At the r²SCAN level, NdO₁₂V₄Zn₃ in No. 204 (remark: 4f moments left out; the magnetic order is undecided) shows a net magnetic moment μ of 0.25 μB per atom.

At the r²SCAN+rVV10 level, AlO₄Ta in No. 12 shows a net magnetic moment μ of 0.00 μB per atom.

According to HSE06, C₈F₈ in No. 88 has a computed smallest valence-to-conduction band separation at the same k-point of 5.59 eV.

According to an optimally tuned hybrid with spin-orbit coupling, AlGa₃N₄ in No. 6 has a computed band gap of 4.24 eV. As measured, Al0.25Ga0.75N (alloy, amorphous) has an optical gap of 4.1 eV (film, from transmission cutoff near 300 nm, UV-visible transmission).

According to HSEsol, Sb₁₆Si₇TiZn₈ in No. 82 has a calculated density of 5.21 g/cm^3 and an energy above the convex hull of competing phases of 115 meV/atom.

At the the study of doping limits (r²SCAN+rVV10, against HSE06's band edges) level, Cu₂Se₃SnTeZn in No. 1 shows a p-type pinning level E_pin − E_VBM of -0.07 eV and an n-type doping limit below the conduction band minimum of 0.342 eV.

At the r²SCAN level, VW₃ in No. 225 shows a calculated density of 16.44 g/cm^3, an energy above the convex hull of competing phases of -2 meV/atom, a cohesion energy of 7.24 eV atom⁻¹ and a DOS at the Fermi level of 0.39 per eV per atom.

According to r²SCAN, Ta₃Ti in No. 65 has an incompressibility of 168 GPa.

At the OFR2 level, CaAgZn in C2/m shows an average volume per atom of 21.2 Å3/atom.

At the HSE06 level, BiS₆Sc₃ in No. 11 shows a computed smallest valence-to-conduction band separation at the same k-point of 2.46 eV and a computed band gap including spin-orbit coupling of 1.97 eV.

According to r²SCAN+rVV10, ThGeS in I4/mmm has a ΔH_f of -1.61 eV atom⁻¹.

According to r²SCAN, the N₄ScZr₄(312̄) surface in No. 12 has a work function of 2.73 eV.

According to r²SCAN+U, GeMgNiO₄ in No. 62 has a calculated density of 4.82 g/cm^3 and an energy above the convex hull of competing phases of 32 meV/atom.

At the a calculation of effective masses (r²SCAN on HSE06's structure, without spin-orbit coupling) level, GaMg₂N₄P in No. 31 shows an energy of the lowest opposite-spin conduction state above the conduction band minimum of 0.00 eV, a splitting between the lowest and next conduction bands at the conduction band minimum of 1.54 eV, a smallest energy separation to the next band among states near the valence band maximum of 0.41 eV, a lowest hole effective mass in any crystal direction of 0.72 m_0, a maximum eigenvalue of the hole effective-mass tensor of 11.51 m_0 and an abs(E_v↑ − E_v↓) of 0.00 eV.

According to r²SCAN+rVV10, a neutral Te vacancy in Nb3Sb2Te5 in I-43m (Te-rich) has an E_form of 2.97 eV.

According to HSE06, AlO₃Y in No. 62 has a computed smallest valence-to-conduction band separation at the same k-point of 7.35 eV and a computed band gap including spin-orbit coupling of 7.33 eV.

According to a fit to the RPA's screening (on r²SCAN's bands), Cd₂O₅U in No. 15 has an inverse range of the dielectric screening of 1.39 Å⁻¹.

At the r²SCAN level, Y2Zn2Ga3 in Cmcm shows an average volume per atom of 19.4 Å3/atom.

At the HSE06 level, HfPS in No. 71 shows a computed band gap of 0.00 eV.

According to RPBE, the α-Bi₂O₃(010) surface (remark: relaxed again to a b axis 8% longer than its try's) has a ΔE_ads(OH) at the RPBE level of 1.66 eV.

At the r²SCAN level, the K₂LiO₂₄P₃Ta₆(111) surface in No. 1 shows a surface energy σ of 0.73 J m⁻².

At the r²SCAN, Reuss's bound at 300 K level, ZrTi2Ga4 in I4/mmm shows a r2SCAN Reuss-averaged bulk modulus at room temperature of 116.7 GPa.

At the r²SCAN level, the A15 AuTa₃(110) surface in No. 223 shows a work function of 4.44 eV.

At the r²SCAN level, Gd2ZrO5 in Pnma shows a shear modulus of 72 GPa and an E-modulus of 188 GPa.

At the HSE06 level, orthorhombic Bi₂O₅Si in No. 36 shows a computed smallest valence-to-conduction band separation at the same k-point of 4.06 eV, a computed band gap including spin-orbit coupling of 3.73 eV, a calculated density of 7.74 g/cm^3 and an energy above the convex hull of competing phases of 22 meV/atom.

According to r²SCAN, Er₅NiS₄ in No. 87 has a ΔH_f of -1.88 eV atom⁻¹.

According to r²SCAN+rVV10, the Cu₂GaSc₃(101̄8) surface in No. 164 has a surface energy σ of 1.71 J m⁻².

According to the study of doping limits (r²SCAN+rVV10, against HSE06's band edges), F₂HPS in No. 14 has an n-type doping limit below the conduction band minimum of 1.89 eV, a p-type pinning level E_pin − E_VBM of 0.90 eV and a max(n-type doping limit below CBM, p-type doping limit above VBM) of 1.89 eV.

According to r²SCAN, Cu₃GaO₆ in No. 12 has a calculated density of 5.34 g/cm^3 and a cohesion energy of 3.97 eV atom⁻¹.

At the r²SCAN+rVV10 level, BiSb2Te4 in R-3m shows a net magnetic moment μ of 0.00 μB per atom.

At the HSE06 level, BiInO₃ in No. 33 shows a computed band gap of 4.23 eV.

According to the study of a defect (r²SCAN, against HSE06's band edges), the Sc_Ge defect in AsCd₂Ge₂P₃ in No. 5 has a defect formation enthalpy at mid-gap E_F under the growth conditions most favourable to the defect of 1.70 eV and an E_form (lowest-energy defect site, midgap E_F, growth conditions favouring the defect) of 1.70 eV.